| compound | case | theory | remark | maximum cross section σ$_{max}$ of the sole O K-edge absorption peak [Mb] |
|---|---|---|---|---|
| amorphous multicomponent oxide with In, Ga and Zn cations in a mole ratio of 1:1:2 | mean spectrum of 8 random O atoms, pristine, quenched model 5, 1 eV broadening, energies calibrated against the measured ZnO peak | LAK with a full core hole on r²SCAN geometries | not checked against measurements; a learned potential made the glass | 1.02 |